We ran scalar-relativistic PBE0 on a pair of neutral La and Ta atoms in vacuum (lowest state found, E(AB) − E(A) − E(B)) (remark: not checked against measurements; lacks spin-orbit coupling, which matters here) and found that its interaction energy at a separation of 1.8 Å is 4.613 eV, its interaction energy at a separation of 2 Å is -0.768 eV and its interaction energy at a separation of 2.2 Å is -2.747 eV. We ran scalar-relativistic CCSD(T) on a pair of neutral Be and P atoms in vacuum (lowest state found, E(AB) − E(A) − E(B)) (remark: not checked against measurements) and found that its interaction energy at a separation of 0.7 Å is 71.59 eV, its interaction energy at a separation of 0.8 Å is 47.56 eV, its interaction energy at a separation of 0.9 Å is 32.84 eV, its interaction energy at a separation of 1 Å is 22.83 eV, its interaction energy at a separation of 1.1 Å is 15.50 eV and its interaction energy at a separation of 1.2 Å is 10.10 eV. When an isolated pair of neutral Be and Ba atoms (lowest electronic state found, relative to the separate atoms) is calculated with scalar-relativistic Hartree-Fock (remark: not checked against measurements), the interaction energy at a separation of 0.4 Å is 916.8 eV, the interaction energy at a separation of 0.45 Å is 687.6 eV, the interaction energy at a separation of 0.5 Å is 524.1 eV, the interaction energy at a separation of 0.6 Å is 313.6 eV, the interaction energy at a separation of 0.7 Å is 196.9 eV and the interaction energy at a separation of 0.8 Å is 129.8 eV. When a pair of neutral B and Hg atoms in vacuum (lowest state found, E(AB) − E(A) − E(B)) is calculated with scalar-relativistic LDA (remark: not checked against measurements), the interaction energy at a separation of 1.1 Å is 30.59 eV, the interaction energy at a separation of 1.2 Å is 19.10 eV, the interaction energy at a separation of 1.3 Å is 11.73 eV, the interaction energy at a separation of 1.4 Å is 6.949 eV, the interaction energy at a separation of 1.5 Å is 3.850 eV and the interaction energy at a separation of 1.6 Å is 1.858 eV. When a pair of neutral Co and Cs atoms in vacuum (lowest state found, E(AB) − E(A) − E(B)) is calculated with scalar-relativistic LDA (remark: not checked against measurements), the interaction energy at a separation of 0.7 Å is 679.8 eV, the interaction energy at a separation of 0.8 Å is 409.2 eV, the interaction energy at a separation of 0.9 Å is 244.6 eV, the interaction energy at a separation of 1 Å is 147.0 eV, the interaction energy at a separation of 1.1 Å is 89.56 eV and the interaction energy at a separation of 1.2 Å is 55.01 eV. When a pair of neutral He and Y atoms in vacuum (lowest state found, E(AB) − E(A) − E(B)) is calculated with scalar-relativistic PBE0 (remark: not checked against measurements), the interaction energy at a separation of 0.07 Å is 9326.8 eV, the interaction energy at a separation of 0.1 Å is 5461.3 eV, the interaction energy at a separation of 0.125 Å is 3792.4 eV, the interaction energy at a separation of 0.15 Å is 2750.6 eV, the interaction energy at a separation of 0.2 Å is 1591.2 eV and the interaction energy at a separation of 0.25 Å is 1020.0 eV. We ran scalar-relativistic LDA on a pair of neutral Al and P atoms in vacuum (lowest state found, E(AB) − E(A) − E(B)) (remark: not checked against measurements) and found that its interaction energy at a separation of 1.5 Å is 4.228 eV, its interaction energy at a separation of 1.6 Å is 1.361 eV, its interaction energy at a separation of 1.8 Å is -1.647 eV and its interaction energy at a separation of 2 Å is -2.708 eV. When a pair of neutral Y and Ta atoms in vacuum (lowest state found, E(AB) − E(A) − E(B)) is calculated with scalar-relativistic LDA (remark: not checked against measurements), the interaction energy at a separation of 0.35 Å is 9592.3 eV, the interaction energy at a separation of 0.4 Å is 6574.8 eV, the interaction energy at a separation of 0.45 Å is 4627.9 eV, the interaction energy at a separation of 0.5 Å is 3282.8 eV, the interaction energy at a separation of 0.6 Å is 1712.9 eV and the interaction energy at a separation of 0.7 Å is 968.5 eV. We ran scalar-relativistic Hartree-Fock on a pair of neutral Cr and Fe atoms in vacuum (lowest state found, E(AB) − E(A) − E(B)) (remark: not checked against measurements) and found that its interaction energy at a separation of 0.5 Å is 1078.7 eV, its interaction energy at a separation of 0.6 Å is 540.9 eV, its interaction energy at a separation of 0.7 Å is 290.7 eV, its interaction energy at a separation of 0.8 Å is 167.9 eV, its interaction energy at a separation of 0.9 Å is 101.3 eV and its interaction energy at a separation of 1 Å is 63.32 eV. We ran scalar-relativistic r²SCAN on an isolated pair of neutral Cs and Au atoms (lowest electronic state found, relative to the separate atoms) (remark: not checked against measurements) and found that its interaction energy at a separation of 1.5 Å is 39.60 eV, its interaction energy at a separation of 1.6 Å is 25.56 eV, its interaction energy at a separation of 1.8 Å is 9.985 eV, its interaction energy at a separation of 2 Å is 2.977 eV, its interaction energy at a separation of 2.2 Å is -0.252 eV and its interaction energy at a separation of 2.4 Å is -1.792 eV. We ran scalar-relativistic PBE0 on a pair of neutral Sc and Cs atoms in vacuum (lowest state found, E(AB) − E(A) − E(B)) (remark: not checked against measurements) and found that its interaction energy at a separation of 0.6 Å is 1073.3 eV, its interaction energy at a separation of 0.7 Å is 641.3 eV, its interaction energy at a separation of 0.8 Å is 411.9 eV, its interaction energy at a separation of 0.9 Å is 277.5 eV, its interaction energy at a separation of 1 Å is 190.3 eV and its interaction energy at a separation of 1.1 Å is 129.2 eV. When a pair of neutral N and Cs atoms in vacuum (lowest state found, E(AB) − E(A) − E(B)) is calculated with scalar-relativistic CCSD(T) (remark: not checked against measurements), the interaction energy at a separation of 0.2 Å is 7108.1 eV, the interaction energy at a separation of 0.25 Å is 4387.2 eV, the interaction energy at a separation of 0.3 Å is 2894.6 eV, the interaction energy at a separation of 0.35 Å is 2018.6 eV, the interaction energy at a separation of 0.4 Å is 1457.0 eV and the interaction energy at a separation of 0.45 Å is 1067.4 eV. When a pair of neutral Zn and Ir atoms in vacuum (lowest state found, E(AB) − E(A) − E(B)) is calculated with scalar-relativistic PBE0 (remark: not checked against measurements; lacks spin-orbit coupling, which matters here), the interaction energy at a separation of 1 Å is 167.9 eV, the interaction energy at a separation of 1.1 Å is 104.8 eV, the interaction energy at a separation of 1.2 Å is 66.08 eV, the interaction energy at a separation of 1.3 Å is 41.98 eV, the interaction energy at a separation of 1.4 Å is 26.58 eV and the interaction energy at a separation of 1.5 Å is 16.61 eV. We ran scalar-relativistic MP2 on a pair of neutral Ru and La atoms in vacuum (lowest state found, E(AB) − E(A) − E(B)) (remark: not checked against measurements) and found that its interaction energy at a separation of 1.2 Å is 91.69 eV, its interaction energy at a separation of 1.3 Å is 53.11 eV and its interaction energy at a separation of 1.4 Å is 28.98 eV. When an isolated pair of neutral Sr and I atoms (lowest electronic state found, relative to the separate atoms) is calculated with scalar-relativistic MP2 (remark: not checked against measurements), the interaction energy at a separation of 2.6 Å is -2.595 eV. When an isolated pair of neutral H and Sr atoms (lowest electronic state found, relative to the separate atoms) is calculated with scalar-relativistic ωB97M-V (remark: not checked against measurements), the interaction energy at a separation of 0.6 Å is 65.76 eV, the interaction energy at a separation of 0.7 Å is 41.10 eV, the interaction energy at a separation of 0.8 Å is 26.75 eV, the interaction energy at a separation of 0.9 Å is 17.89 eV, the interaction energy at a separation of 1 Å is 12.04 eV and the interaction energy at a separation of 1.1 Å is 8.057 eV. We ran scalar-relativistic PBE0 on a pair of neutral Rh and Hf atoms in vacuum (lowest state found, E(AB) − E(A) − E(B)) (remark: not checked against measurements) and found that its interaction energy at a separation of 0.35 Å is 10744.7 eV, its interaction energy at a separation of 0.4 Å is 7338.4 eV, its interaction energy at a separation of 0.45 Å is 5104.6 eV, its interaction energy at a separation of 0.5 Å is 3578.9 eV, its interaction energy at a separation of 0.6 Å is 1892.3 eV and its interaction energy at a separation of 0.7 Å is 1071.4 eV. When a pair of neutral Ti and Ba atoms in vacuum (lowest state found, E(AB) − E(A) − E(B)) is calculated with scalar-relativistic PBE0 (remark: not checked against measurements), the interaction energy at a separation of 0.7 Å is 635.0 eV, the interaction energy at a separation of 0.8 Å is 401.5 eV, the interaction energy at a separation of 0.9 Å is 265.0 eV, the interaction energy at a separation of 1 Å is 175.2 eV, the interaction energy at a separation of 1.1 Å is 115.2 eV and the interaction energy at a separation of 1.2 Å is 77.37 eV. When a pair of neutral Li and Cd atoms in vacuum (lowest state found, E(AB) − E(A) − E(B)) is calculated with scalar-relativistic MP2 (remark: not checked against measurements), the interaction energy at a separation of 2.4 Å is 0.273 eV and the interaction energy at a separation of 2.6 Å is 0.110 eV. We ran scalar-relativistic CCSD(T) on a pair of neutral He and La atoms in vacuum (lowest state found, E(AB) − E(A) − E(B)) (remark: not checked against measurements) and found that its interaction energy at a separation of 2.4 Å is 0.316 eV, its interaction energy at a separation of 2.6 Å is 0.246 eV, its interaction energy at a separation of 2.8 Å is 0.200 eV, its interaction energy at a separation of 3 Å is 0.161 eV and its interaction energy at a separation of 3.25 Å is 0.120 eV. We ran scalar-relativistic MP2 on a pair of neutral Re and Bi atoms in vacuum (lowest state found, E(AB) − E(A) − E(B)) (remark: not checked against measurements) and found that its interaction energy at a separation of 1 Å is 370.7 eV and its interaction energy at a separation of 1.1 Å is 239.5 eV. When a pair of neutral Ni and Cd atoms in vacuum (lowest state found, E(AB) − E(A) − E(B)) is calculated with scalar-relativistic r²SCAN (remark: not checked against measurements), the interaction energy at a separation of 2.2 Å is -0.342 eV and the interaction energy at a separation of 2.4 Å is -0.655 eV. When an isolated neutral As–As atom pair (lowest state found, E(AB) − E(A) − E(B)) is calculated with scalar-relativistic r²SCAN (remark: not checked against measurements), the interaction energy at a separation of 2 Å is -3.715 eV. We ran scalar-relativistic PBE0 on a pair of neutral V and Co atoms in vacuum (lowest state found, E(AB) − E(A) − E(B)) (remark: not checked against measurements) and found that its interaction energy at a separation of 1.1 Å is 30.47 eV, its interaction energy at a separation of 1.2 Å is 16.14 eV, its interaction energy at a separation of 1.3 Å is 8.005 eV, its interaction energy at a separation of 1.4 Å is 3.646 eV, its interaction energy at a separation of 1.5 Å is 1.433 eV and its interaction energy at a separation of 1.6 Å is 0.386 eV. When a pair of neutral Ga and Ir atoms in vacuum (lowest state found, E(AB) − E(A) − E(B)) is calculated with scalar-relativistic r²SCAN (remark: not checked against measurements; lacks spin-orbit coupling, which matters here), the interaction energy at a separation of 1 Å is 176.3 eV, the interaction energy at a separation of 1.1 Å is 109.9 eV, the interaction energy at a separation of 1.2 Å is 68.60 eV, the interaction energy at a separation of 1.3 Å is 42.51 eV, the interaction energy at a separation of 1.4 Å is 25.78 eV and the interaction energy at a separation of 1.5 Å is 15.01 eV. When a pair of neutral Mo and In atoms in vacuum (lowest state found, E(AB) − E(A) − E(B)) is calculated with scalar-relativistic CCSD(T) (remark: not checked against measurements), the interaction energy at a separation of 1.5 Å is 31.17 eV, the interaction energy at a separation of 1.8 Å is 8.924 eV, the interaction energy at a separation of 2 Å is 3.585 eV, the interaction energy at a separation of 2.2 Å is 0.937 eV, the interaction energy at a separation of 2.4 Å is -0.253 eV and the interaction energy at a separation of 2.6 Å is -0.930 eV. We ran scalar-relativistic PBE0 on a pair of neutral W and Re atoms in vacuum (lowest state found, E(AB) − E(A) − E(B)) (remark: not checked against measurements) and found that its interaction energy at a separation of 1 Å is 269.2 eV. We ran scalar-relativistic r²SCAN on a pair of neutral Al and Fe atoms in vacuum (lowest state found, E(AB) − E(A) − E(B)) (remark: not checked against measurements) and found that its interaction energy at a separation of 1.6 Å is 2.873 eV, its interaction energy at a separation of 1.8 Å is 0.159 eV, its interaction energy at a separation of 2 Å is -1.183 eV and its interaction energy at a separation of 2.2 Å is -1.827 eV. We ran scalar-relativistic ωB97M-V on a pair of neutral In and Hg atoms in vacuum (lowest state found, E(AB) − E(A) − E(B)) (remark: not checked against measurements) and found that its interaction energy at a separation of 0.9 Å is 517.4 eV, its interaction energy at a separation of 1 Å is 331.0 eV, its interaction energy at a separation of 1.1 Å is 216.0 eV, its interaction energy at a separation of 1.2 Å is 143.0 eV, its interaction energy at a separation of 1.3 Å is 93.87 eV and its interaction energy at a separation of 1.4 Å is 61.83 eV. We ran scalar-relativistic LDA on a pair of neutral Mn and Ge atoms in vacuum (lowest state found, E(AB) − E(A) − E(B)) (remark: not checked against measurements) and found that its interaction energy at a separation of 0.6 Å is 689.3 eV, its interaction energy at a separation of 0.7 Å is 409.5 eV, its interaction energy at a separation of 0.8 Å is 251.6 eV, its interaction energy at a separation of 0.9 Å is 154.5 eV, its interaction energy at a separation of 1 Å is 94.92 eV and its interaction energy at a separation of 1.1 Å is 58.80 eV. We ran scalar-relativistic PBE0 on a pair of neutral N and Cu atoms in vacuum (lowest state found, E(AB) − E(A) − E(B)) (remark: not checked against measurements) and found that its interaction energy at a separation of 0.125 Å is 9779.6 eV, its interaction energy at a separation of 0.15 Å is 7064.6 eV, its interaction energy at a separation of 0.2 Å is 3998.7 eV, its interaction energy at a separation of 0.25 Å is 2470.8 eV, its interaction energy at a separation of 0.3 Å is 1641.1 eV and its interaction energy at a separation of 0.35 Å is 1146.1 eV. We ran scalar-relativistic r²SCAN on a pair of neutral Ar and Cr atoms in vacuum (lowest state found, E(AB) − E(A) − E(B)) (remark: not checked against measurements) and found that its interaction energy at a separation of 3 Å is 0.062 eV.